Compound; Space group; System; Functional; Remark; Result
gaseous MoS2; -; name: molybdenum disulfide; PBE0-D3(BJ)//ωB97X-D3(BJ); the singlet is spin-contaminated, so the true gap is probably about twice this; singlet energy relative to the triplet (without ZPE) 0.31 eV
SiH3(NMe2) adsorbed on bare θ-TaN(0001), ending in Ta; -; coverage 1.12 per nm², reacted: split into SiH2 (on Ta), H (on Ta) and C2H6N (on Ta), 1 Si-H and 1 Si-N bonds opened; r2SCAN+rVV10; "this method missed its lab check; the surface is metastable, as it has a lower form; other products may be lower"; energy change on reactive adsorption of the gas-phase molecule (negative if exothermic) -5.35 eV
lone W atom on unsupported monolayer 1H-MoS2 with one S vacancy on the upper face, under 6% in-plane biaxial tension; -; -; r2SCAN+rVV10; this method missed its lab check; "E_ads at the most favorable site, referenced to the isolated atom, positive for binding 6.16 eV; ΔETS for atom permeation, referenced to the gas-phase atom -4.97 eV; adsorption energy at the most stable site relative to bulk W, negative if more stable than the bulk 2.20 eV; energy relative to bulk W at the transition state for passing through 3.39 eV; energy change from an adatom on the pristine sheet to the most stable site -0.43 eV; energy at the top of the pass-through path measured from the adatom state on the pristine monolayer 0.76 eV"
layered hexagonal Al0.75Sc0.25N doped with 16.7 cat% La, held flat; -; on a wurtzite-phase (0001) template at +1% epitaxial strain, single quasirandom Al28Sc12La8N48 supercell; HSE06 on r2SCAN+rVV10 geometries; not checked against measurements; "E_VBM − E_VBM(wurtzite film), aligned at the anions 0.46 eV; lowest unoccupied level with respect to that of the wurtzite film, using the anions for alignment -0.47 eV"
clean Mo(110) surface; -; "surface Mo atom (bonded to 10 Mo, and to F of the adsorbate; level with the adsorbate-free surface's top heavy atom; one of 9 alike) beside reacted MoF6 (split into F4Mo (on Mo) and 2 × F (on Mo)), adsorbate coverage of 0.89 per nm²"; PBEsol ΔSCF on r2SCAN+rVV10 geometries; "its lab check passed, but had no case like this; other products may be lower"; "Mo 3d5/2 core-electron binding energy (CEBE) from EF on a scale anchored to one measured line 227.78 eV; molybdenum 3d5/2 core-electron binding energy shift (ΔCEBE) from the same level in the substrate -0.11 eV"
the gas-phase ion-pair formation e⁻ + SnMe3Br → SnMe3⁺ + Br⁻ + e⁻; -; -; CCSD(T)//ωB97X-D3(BJ); not checked against measurements; thermodynamic threshold energy at 0 K 6.81 eV
atomic I adsorbed on Si-terminated TaSi2(10-12) precovered with 6.5 I per nm²; -; simulation cell of 1.53 nm² in the surface plane; optB88-vdW//rev-vdW-DF2; "the same calculation in rev-vdW-DF2 missed its lab check on clean surfaces; the search may have missed a lower arrangement of the layer"; binding energy to the surface (negative if bound) -1.22 eV
Ni adatom on a free-standing h-BN monolayer with a 21.8° 5-7 grain boundary with N-N bonds; -; -; rev-vdW-DF2 on r2SCAN+rVV10 geometries; the same calculation in r2SCAN+rVV10 missed its lab check; "E_ads at the most favorable site, referenced to the isolated atom, positive for binding 2.27 eV; ΔETS for atom permeation, referenced to the gas-phase atom -0.37 eV; energy change from an adatom on the pristine sheet to the most stable site -1.16 eV; energy at the top of the pass-through path measured from the adatom state on the pristine monolayer 0.74 eV"
wurtzite GaN; P63mc; O on N's site next to interstitial F, charge +1, spin 1/2, about C1 symmetry, nucleus: O with 4 Ga at 1.94 to 2.14 Å, part of the defect, 3.91 Å from the atom with the most spin; HSE06 hybrid DFT; this charge is never the stable one; "¹⁷O HFC principal value Aii (lowest in magnitude) -0.41 MHz; oxygen-17 hyperfine interaction tensor eigenvalue with the middle absolute value 0.65 MHz; ¹⁷O HFC principal value Aii (greatest in magnitude) 0.74 MHz; A_iso^core(¹⁷O) 0.16 MHz"
adsorbed Zn(C2H5)F on Ru(0001); -; -; r2SCAN+rVV10//rev-vdW-DF2; the same calculation in rev-vdW-DF2 missed its lab check; "binding energy to the surface (negative if bound) -1.86 eV; reaction energy to form it from solid zinc and gaseous CH4, HF and H2 0.23 eV"
reaction Zn(iPr-amd)(C2H5)* → Zn(C2H5)* + iPr-amd* on Co(0001); -; iPr-amd: N,N'-diisopropylacetamidinate; harmonic transition-state theory on r2SCAN+rVV10//rev-vdW-DF2; the same calculation in rev-vdW-DF2 missed its lab check on barriers; "lg(k_fwd/s⁻¹) at 200 °C 10.5; lg(k_fwd/s⁻¹) at 300 °C 10.7; lg(k_fwd/s⁻¹) at 400 °C 10.9; log10 of the site-normalized backward rate constant in s⁻¹ at unit coverages, 300 °C 7.0; log10 of the reaction probability per gas-surface collision at 300 °C 0.0"
reaction GeF2Br2(g) + e⁻ → GeF2Br⁺(g) + Br⁻(g) + e⁻; -; -; B2GP-PLYP-D3(BJ)//ωB97X-D3(BJ); not checked against measurements; thermodynamic threshold energy at 0 K 9.18 eV
amorphous indium gallium zinc oxide with an atomic ratio of In:Ga:Zn = 1:1:2; -; "O atom (bonded to 2 Ga and 1 Zn; 3.44 Å from the defect) at an O vacancy (charge 0; the missing O was bonded to 1 In, 1 Ga and 2 Zn; nearest metals Zn at 1.8 Å, Ga at 2.1 Å, In at 2.5 Å, Zn at 2.6 Å and Zn at 2.9 Å)"; r2SCAN meta-GGA; "such values missed their lab check; a learned potential made the glass"; "oxygen-17 quadrupolar coupling C_Q 4.85 MHz; EFG asymmetry parameter η 0.29"
gas-phase dissociative ionization e⁻ + PH2(OMe) → PH2 + OCH3⁺ (rearranged) + 2 e⁻; -; -; PBE0-D3(BJ)//ωB97X-D3(BJ); not checked against measurements; thermodynamic threshold energy at 0 K 10.53 eV
antiparallel bilayer of WSi2N4 in AbBcBbA CbBaBbC stacking; -; stacking listed bottom to top, anions in uppercase; DFT-LDA; not checked against measurements; "VBM energy with the top-side vacuum level set to zero -5.313 eV; conduction band edge Ec relative to the vacuum level on the upper side -3.336 eV"
acidic In–O hydrolysis (cluster: InF2(H2O)-OIn(OH)2(H2O), model for: In2O3, etchant: aq. H3O⁺); -; hydrolysis in 1 M etchant with 3 extra explicit solvent waters; PBE0-D3(BJ)/SMD//B3LYP-D4; "this method missed its lab check; includes the metal's uptake of water; the metal may hold too few waters; forms with a further bridge, which can be much lower, were left out"; "complexation free energy at 25 °C (reactant complex minus separated reactants) -77.1 kJ/mol; free energy barrier to In–O bond breaking measured from the isolated reactants at 25 °C -33.7 kJ/mol; G_rel of the product complex (25 °C, reference: infinitely separated reactants) -46.2 kJ/mol"